Simulation summary

PBEsol+DMFT run on ZrTiAu8 (P4/m) finished: computed band gap = 0.00 eV
HSE06 hybrid DFT run on ZrAg₃NaTe₄ (P4̄3m, No. 215) finished: computed E_g^dir = 2.760 eV, reciprocal of the direction-averaged inverse hole effective mass = 0.515 m0, Voigt–Reuss–Hill shear modulus = 7.63 GPa, Young's modulus E in the Hill approximation = 20.87 GPa, elastic stiffness constant C11 = 41.63 GPa, elastic stiffness constant C12 = 18.84 GPa